First-principles data

Calculations on a vacancy of Si next to a vacancy of Si in diamond cubic Si (Fd-3m) (charge -1, spin 1/2, about Cs symmetry, nucleus: Si with 4 Si at 2.36 to 2.40 Å, 4.32 Å from the atom with the most spin, mean of 2 alike) with DD-PBE0 on HSE06 geometries (remark: the ground state is unsure; may not be the lowest state of this charge; may be spin-contaminated; not the lowest state that a search found; the isotropic part lacks core polarization) yield a ²⁹Si Fermi contact term of -25.4 MHz and an anisotropic part b of the silicon-29 hyperfine interaction (where A∥ = a + 2b) of -3.94 MHz.